1. Zn4RuLa (Pmma, no. 51): DFT-r2SCAN Bader partial charge averaged over La sites 1.28 e, Bader partial charge averaged over Ru sites -0.86 e, Bader partial charge averaged over Zn sites -0.10 e
2. YPd2F8 (C2/m): DFT-r2SCAN Bader partial charge averaged over Y sites 2.43 e, Bader partial charge averaged over Pd sites 1.43 e, Bader partial charge averaged over F sites -0.66 e
3. Zn6PtPdBa2 (Fm-3m, no. 225): DFT-r2SCAN Bader partial charge averaged over Ba sites 1.24 e, Bader partial charge averaged over Pd sites -1.08 e, Bader partial charge averaged over Pt sites -1.45 e, Bader partial charge averaged over Zn sites 0.01 e
4. Mg(ClO3)2·2H2O (P21/c): r2SCAN+rVV10 Bader partial charge averaged over Mg sites 1.78 e, Bader partial charge averaged over H sites 0.64 e, Bader partial charge averaged over Cl sites 2.21 e, Bader partial charge averaged over O sites -1.09 e
5. Co5Ti3B2 (P4/mbm, no. 127): DFT-r2SCAN Bader partial charge averaged over Ti sites 1.45 e, Bader partial charge averaged over Co sites -0.63 e, Bader partial charge averaged over B sites -0.60 e
6. SnSrGe (P3m1, no. 156): DFT-r2SCAN Bader partial charge averaged over Sr sites 1.37 e, Bader partial charge averaged over Sn sites -0.40 e, Bader partial charge averaged over Ge sites -0.97 e
7. Cs3SiF7 (P4/mbm, no. 127): DFT-r2SCAN Bader partial charge averaged over Cs sites 0.93 e, Bader partial charge averaged over Si sites 3.41 e, Bader partial charge averaged over F sites -0.88 e
8. ordered Ba0.5Sr0.5ZnGa (P-3m1, no. 164): DFT-r2SCAN Bader partial charge averaged over Ba sites 1.20 e, Bader partial charge averaged over Sr sites 1.37 e, Bader partial charge averaged over Zn sites -0.46 e, Bader partial charge averaged over Ga sites -0.83 e
9. Al2Co3Sc (P-3m1, no. 164): DFT-r2SCAN Bader partial charge averaged over Sc sites 1.45 e, Bader partial charge averaged over Co sites -1.59 e, Bader partial charge averaged over Al sites 1.67 e
10. Ti2GeN (P6_3/mmc, no. 194): DFT-r2SCAN Bader partial charge averaged over Ti sites 1.49 e, Bader partial charge averaged over Ge sites -1.08 e, Bader partial charge averaged over N sites -1.90 e
11. TiCuCsSe3 (P2_1/m, no. 11): r2SCAN+rVV10 Bader partial charge averaged over Cs sites 0.79 e, Bader partial charge averaged over Cu sites 0.36 e, Bader partial charge averaged over Ti sites 1.73 e, Bader partial charge averaged over Se sites -0.96 e
12. ZnAu (P2/m, no. 10): DFT-r2SCAN Bader partial charge averaged over Au sites -0.62 e, Bader partial charge averaged over Zn sites 0.62 e
13. V3MnFe (C2/m): DFT-r2SCAN Bader partial charge averaged over V sites 0.56 e, Bader partial charge averaged over Mn sites -0.81 e, Bader partial charge averaged over Fe sites -0.86 e
14. AuPd2AgO4 (P2/m, no. 10): DFT-r2SCAN Bader partial charge averaged over Ag sites 0.69 e, Bader partial charge averaged over Pd sites 1.19 e, Bader partial charge averaged over Au sites 0.46 e, Bader partial charge averaged over O sites -0.88 e
15. BiPd2Mg2 (P4/mbm, no. 127): DFT-r2SCAN Bader partial charge averaged over Mg sites 1.58 e, Bader partial charge averaged over Pd sites -1.44 e, Bader partial charge averaged over Bi sites -0.29 e
16. NiH10P4O16 (P-1, no. 2): r2SCAN+U+rVV10 Bader partial charge averaged over Ni sites 1.46 e, Bader partial charge averaged over H sites 0.67 e, Bader partial charge averaged over P sites 3.89 e, Bader partial charge averaged over O sites -1.48 e
17. N2H7Zn4P3O12 (P-1, no. 2): DFT-r2SCAN Bader partial charge averaged over Zn sites 1.39 e, Bader partial charge averaged over P sites 3.87 e, Bader partial charge averaged over O sites -1.52 e, Bader partial charge averaged over N sites -1.18 e, Bader partial charge averaged over H sites 0.48 e
18. Ba2SnSb2 (Cmc21): r2SCAN+rVV10 Bader partial charge averaged over Ba sites 1.28 e, Bader partial charge averaged over Sn sites -0.07 e, Bader partial charge averaged over Sb sites -1.25 e
19. Cr2MnTe6 (C2/m, no. 12): r2SCAN+rVV10 Bader partial charge averaged over Mn sites 0.82 e, Bader partial charge averaged over Cr sites 0.94 e, Bader partial charge averaged over Te sites -0.45 e
20. Eu2CoAl4Ge2 (I4/mmm): DFT-r2SCAN Bader partial charge averaged over Eu sites 1.19 e, Bader partial charge averaged over Co sites -3.99 e, Bader partial charge averaged over Al sites 1.45 e, Bader partial charge averaged over Ge sites -2.09 e
21. IrCo (P4/mmm, no. 123): DFT-r2SCAN Bader partial charge averaged over Co sites 0.47 e, Bader partial charge averaged over Ir sites -0.47 e
22. Ga2PdLu (Cmcm, no. 63): DFT-r2SCAN Bader partial charge averaged over Lu sites 1.64 e, Bader partial charge averaged over Pd sites -1.20 e, Bader partial charge averaged over Ga sites -0.22 e
23. RhSb3 (Im-3): DFT-r2SCAN Bader partial charge averaged over Rh sites -0.60 e, Bader partial charge averaged over Sb sites 0.20 e
24. LiRu2P4O14 (P-1, no. 2): DFT-r2SCAN Bader partial charge averaged over Li sites 0.94 e, Bader partial charge averaged over Ru sites 1.89 e, Bader partial charge averaged over P sites 3.88 e, Bader partial charge averaged over O sites -1.45 e